* aqueous-phase conversion of [AsO<sub>2</sub>(HO<sub>2</sub>)(OH)]⁻ to [AsO<sub>2</sub>(HO<sub>2</sub>)<sub>2</sub>]⁻ by H<sub>2</sub>O<sub>2</sub> with release of H<sub>2</sub>O, ligand, in any protonation state: peroxide: ωB97M-V/SMD//B3LYP-D4 with 12 explicit outer waters plus a DLPNO-CCSD(T) correction found without them (remark: not checked against measurements, and ωB97M-V/SMD's mean absolute error on binding constants is 1.8 log units) log10 of the equilibrium constant at 25 °C -1.6
* 4H-CSi, Cd<sub>Si</sub> center, on the hexagonal site of Si, net spin 2 μB at charge 0 and 1 μB at charge -1: DD-r2SCAN (remark: such values missed their lab check) vertical emission energy if radiative (electron capture at charge 0) 2.07 eV, vertical photoionization energy (electron release from charge -1) 2.71 eV, vertical emission energy if radiative (hole capture at charge -1) 0.79 eV, vertical photoionization energy (hole release from charge 0) 1.43 eV